CdAl2B28 in P1 by r2SCAN shifted to the HSE06 gap -> calculated onset–gap separation (E_onset − E_gap) 0.48 eV, absorption threshold for vertical transitions at α = 10 μm⁻¹ 2.95 eV, 589 nm absorption coefficient due to k-conserving transitions 3.1 per μm, theoretical maximum power conversion efficiency of a 0.5 μm thick solar cell from direct absorption 20.8 %
SrIr2GaSn in P4/nmm by DFT (r2SCAN) -> real part ε_1 of the complex permittivity for 633 nm light -2.2, imaginary part of the dielectric function at 633 nm 19
lanthanum bismuth oxide (La2Bi4O9) in P-3c1 by DFT (r2SCAN) -> density of states effective mass for electrons 1.8 m₀, effective density of states at the conduction band edge at 300 K 6e+19 cm^-3, energy offset of the second conduction band from the first 0.26 eV, valence-band hole effective mass 0.94 m₀, m_h* (DOS) 1.0 m₀, effective valence band density of states (300 K) 2.6e+19 cm^-3
ScPdPt intermetallic in Cmcm by DFT (r2SCAN) -> volume-normalised absorption cross-section of a small spherical particle in water over 400–700 nm 15 μm²/μm³, volume-normalised absorption cross-section of a small spherical particle in water over 700–1350 nm 6.0 μm²/μm³
C4H14F5N2Sc in Ibam by r2SCAN+rVV10 -> size of the Sc NMR quadrupolar coupling C_Q 17.8 MHz, maximum scandium nuclear quadrupole resonance (NQR) frequency 3.82 MHz
niobium metal (Nb) in P6_3/mmc by DFT (r2SCAN) -> CIELAB lightness 84, CIELAB a* (+ red, − green) -1, CIELAB b* 3, metric chroma C*_ab 3
calcium indium niobium oxide (Ca10InNb5O24) in P1 by DFT (r2SCAN) -> Bader volume averaged over Ca sites 11.6 Å3, Bader volume averaged over In sites 11.5 Å3, Bader volume averaged over Nb sites 9.0 Å3, Bader volume averaged over O sites 14.0 Å3
cadmium manganese chloride (CdMn3Cl8) in R-3m by r2SCAN+U+rVV10 -> density of states effective mass for electrons 0.66 m₀, effective density of states at the conduction band edge at 300 K 1.3e+19 cm^-3, energy separation to the next conduction band of the same spin 0.32 eV, valence-band hole effective mass 3.8 m₀, m_h* (DOS) 7.1 m₀, effective valence band density of states (300 K) 4.8e+20 cm^-3
potassium palladium oxide (K3Pd2O4) in Cmcm by DFT (r2SCAN) -> Fermi-level density of states 0.32 per eV per atom
LaRuGeF in P4/nmm by DFT (r2SCAN) -> size of the Ru NMR quadrupolar coupling C_Q 88.9 MHz, maximum ruthenium nuclear quadrupole resonance (NQR) frequency 26.7 MHz, principal EFG component V_zz at the Ge site 1.21 ×10²¹ V/m², germanium electric field gradient (EFG) asymmetry parameter 0.00, size of the Ge NMR quadrupolar coupling C_Q 5.75 MHz, maximum germanium nuclear quadrupole resonance (NQR) frequency 0.958 MHz
Sc3AuAl3Si2 in P-62m by DFT (r2SCAN) -> reflectance dip wavelength 390 nm, reflectance at the local minimum of the reflection spectrum 45 %
EuAg2 in Imma by DFT (r2SCAN) -> shear elastic modulus 19.6 GPa, Young's modulus E 52.2 GPa, Poisson coefficient 0.33, density ρ 8.40 g/cm3, hydrostatic bulk modulus 51.0 GPa, Ranganathan–Ostoja-Starzewski anisotropy index 0.28
CuZr2Se4 in Fd-3m by DFT (r2SCAN) -> absorptive part of the interband relative permittivity at 0.5 eV 5.1, absorptive part of the interband relative permittivity at 0.75 eV 3.1, absorptive part of the interband relative permittivity at 1 eV 3.2, absorptive part of the interband relative permittivity at 1.25 eV 1.5, absorptive part of the interband relative permittivity at 1.5 eV 6.8, absorptive part of the interband relative permittivity at 2 eV 12
tau7-Fe2Al3Si3 by DFT (r2SCAN) -> absorptive part of the interband relative permittivity at 0.5 eV 27, absorptive part of the interband relative permittivity at 0.75 eV 18, absorptive part of the interband relative permittivity at 1 eV 12, absorptive part of the interband relative permittivity at 1.25 eV 12, absorptive part of the interband relative permittivity at 1.5 eV 13, absorptive part of the interband relative permittivity at 2 eV 16
sodium hexafluoroantimonate(V) (NaSbF6) in Fm-3m by DFT (r2SCAN) -> shear elastic modulus 10.7 GPa, Young's modulus E 28.1 GPa, Poisson coefficient 0.32, density ρ 2.99 g/cm3, hydrostatic bulk modulus 25.5 GPa, Ranganathan–Ostoja-Starzewski anisotropy index 6.1
copper tin sulfide (Cu5Sn2S7) in Cc by DFT (r2SCAN) -> Fermi-level density of states 0.38 per eV per atom
(NH4)3Ta2(NH)3Cl7 in Cmcm by r2SCAN+SOC -> spin-orbit-induced spin splitting in the valence band 0.00 meV, linear-in-k valence-band spin-splitting parameter 0.00 eV Å, spin splitting Δ_CB 0.00 meV, spin-splitting strength α in the conduction band 0.00 eV Å
CoNi2Ga4 in I4/mmm by DFT (r2SCAN) -> distance between the nearest cobalt and gallium atoms 2.47 Å, distance between the nearest nickel and gallium atoms 2.47 Å
B-V2O5 in C2/c by DFT (r2SCAN) -> V 3d electron count per atom (filled states) 2.9, centroid of the occupied V 3d PDOS (E_VBM = 0) -3.60 eV, O 2p electron count per atom (filled states) 4.7, centroid of the occupied O 2p PDOS (E_VBM = 0) -2.75 eV
C14H14N4O6 in P-1 by r2SCAN+rVV10 -> electron effective mass 4.20 m₀
zirconium iron silicide (Zr6FeSi2) in P-62m by DFT (r2SCAN) -> Fermi-level density of states 0.94 per eV per atom
LaY14In intermetallic in Amm2 by DFT (r2SCAN) -> mean atomic volume 32.8 Å3/atom
rubidium lutetium double phosphate (Rb3Lu(PO4)2) in P-3m1 by r2SCAN+SOC -> spin-orbit-induced spin splitting in the valence band 0.00 meV, linear-in-k valence-band spin-splitting parameter 0.00 eV Å, spin splitting Δ_CB 0.00 meV, spin-splitting strength α in the conduction band 0.00 eV Å
CdThTeO6 in P-31c by DFT (r2SCAN) -> principal EFG component V_zz at the Cd site 6.30 ×10²¹ V/m², cadmium electric field gradient (EFG) asymmetry parameter 0.00, principal EFG component V_zz at the Th site -3.26 ×10²¹ V/m², thorium electric field gradient (EFG) asymmetry parameter 0.00, size of the Th NMR quadrupolar coupling C_Q 245 MHz, maximum thorium nuclear quadrupole resonance (NQR) frequency 73.4 MHz
aluminum zirconium selenide (AlZr4Se8) in F-43m by DFT (r2SCAN) -> free-carrier plasma energy without interband screening 1.78 eV, ħω of the lowest plasmon 18.71 eV, absorptance averaged over the solar spectrum in the opaque limit 71 %, daylight transmission at 10 nm thickness 52 %, mean interband ε″ (800–2500 nm) 6.5
Ba4Au3Ge in Pmm2 by DFT (r2SCAN) (remark: metallic, and in good metals electrons carry most of the heat) -> bulk/shear modulus ratio 2.43, speed of sound (longitudinal) 2.65 km/s, shear wave velocity 1.37 km/s, average elastic wave velocity v_m 1.53 km/s, Debye temperature T_D 141 K, minimum lattice contribution to the thermal conductivity 0.29 W/m-K
zirconium molybdenum germanide (Zr2Mo3Ge4) in P2_1/c by DFT (r2SCAN) -> Bader volume averaged over Zr sites 14.6 Å3, Bader volume averaged over Mo sites 16.2 Å3, Bader volume averaged over Ge sites 17.9 Å3
Ta3Mn2Ru intermetallic in P4/mmm by DFT (r2SCAN) -> stiffness coefficient c11 478 GPa, stiffness coefficient c12 151 GPa, stiffness coefficient c13 157 GPa, stiffness coefficient c33 477 GPa, stiffness coefficient c44 101 GPa, stiffness coefficient c66 102 GPa
bismuth pyrotitanate (Bi2Ti2O7) in Ima2 by DFT (r2SCAN) -> ΔH_f -2.42 eV per atom
Ti5WRu6 in Immm by DFT (r2SCAN) -> Fermi-level density of states 0.42 per eV per atom
cadmium tellurate (CdTeO4) in P2/c by DFT (r2SCAN) -> Bader volume averaged over Cd sites 13.9 Å3, Bader volume averaged over Te sites 9.0 Å3, Bader volume averaged over O sites 13.4 Å3
K2HgO2 in I4/mmm by DFT (r2SCAN) -> ΔH_f -1.20 eV per atom